DFT results

crystal	case	functional	remark	result
a-InGaZnO4 (low density, 5.53 g/cc)	Zn atom (bonded to 4 O; 3.42 Å from the defect) at an O vacancy holding one H (charge +1; as H on metal; the missing O was bonded to 3 In and 1 Ga; nearest metals Ga at 1.9 Å, In at 2.3 Å, In at 2.4 Å, In at 2.5 Å and In at 3.0 Å)	LAK on r2SCAN geometries	such values missed their lab check; a learned potential made the glass	zinc-67 quadrupolar coupling C_Q 13.1 MHz
alpha-cristobalite SiO2 (101) surface, single silanol coverage 4.9 /nm²	reaction O-AlMe(OiPr)* + O3 → O-Al(OiPr)(CH2-OOOH)* (oxidant's insertion; following O-H* + AlMe2(OiPr) → O-AlMe(OiPr)* + CH4; the grafted Al is bonded to one O and one OH of the surface), 1.63 nm² cell	transition-state theory on rev-vdW-DF2//r2SCAN+rVV10	not checked against measurements; one determinant describes ozone poorly	log10 k_ads→TS (k in s⁻¹) at 300 °C 6.2; log10 k_ads→TS (k in s⁻¹) at 400 °C 7.0
a free-standing (111) film of 4 cation layers cut from cubic P-43m HfO2	bare, held to its symmetry	one-shot HSE06 on r2SCAN+rVV10 orbitals and geometries	not checked against measurements; keeps its phase only while its symmetry is held; the k-mesh can miss a band edge	electron affinity χ referenced to the bulk CBM on the side with the higher vacuum level 2.33 eV; electron affinity E_vac − EC (bulk EC, lower of the two faces' vacuum levels) 2.29 eV
Ru	vacancy-assisted diffusion of substitutional In on Ru sites, path: the lowest for long-range travel	GGA-PBEsol	a rival form or path lies close; this method missed its lab check	lowest eigenvalue of the saddle-point elastic dipole tensor relative to the orientation-averaged ground state (positive for lattice expansion) -0.1 eV; middle eigenvalue of ΔP = P_saddle − ⟨P_ground state⟩, with ⟨ ⟩ the average over orientations (positive for lattice expansion) 1.5 eV; highest principal value of the activation elastic dipole tensor (saddle point minus orientation-averaged ground state, positive for expansion) 15.4 eV
Si(110), with one H on each top Si atom	etch step (*Si)(*SiH)2SiH + HF(g) + H2O(g) → (*SiH)2SiHF + *SiH + H2O(g) (HF breaking the Si-Si back bond, with H2O as the proton's relay), 1.25 nm² cell	r2SCAN+rVV10	-	dipole moment change Δμz per cell (z pointing out of the surface, after minus before the step, any volatile product removed) -0.08 e Å